Simulation summary

Formula	Space group	System	Theory	Remark	χ (semilocal DFT) [eV]	Ionisation energy I at the semilocal level [eV]
cubic CaSiO3 perovskite	No. 221	(211) surface plane	r²SCAN	about 1.7 eV less on a face of like energy	1.94	6.83
triclinic Ta2VO3(AsO4)3	No. 2	(001) surface plane	r2SCAN+rVV10	-	7.39	9.63